| compound | space group | case | functional | result |
|---|---|---|---|---|
| rhombohedral KAl11O16(OH)2 | R-3m | - | r²SCAN | shear modulus 66 GPa; Young's modulus 170 GPa |
| monoclinic Ca2AgGaTe4 | P21/m | - | r2SCAN+rVV10 | formation energy -1.00 eV per atom |
| tetragonal lead tin tetrafluoride | P4/mmm | - | r²SCAN | magnetic moment 0.00 μB per atom |
| cubic Cs3AsSe3 | P213 | - | r2SCAN+rVV10 | density 4.11 g/cm³; energy above competing phases 19 meV/atom; cohesive energy 3.03 eV/atom |
| orthorhombic La2UO6 | P212121 | - | r²SCAN | density 6.91 g/cm³; energy above competing phases 34 meV/atom; cohesive energy 7.02 eV/atom |
| hexagonal LiAu14Zn10In3 | P63/mmc | - | r²SCAN | volume 17.0 Å³ per atom |
| monoclinic SnTe5 | P2/m | (001) facet | r2SCAN+rVV10 | surface energy 0.25 J/m² |
| orthorhombic TlInF4 | Pbcm | - | r²SCAN | volume 17.1 Å³ per atom |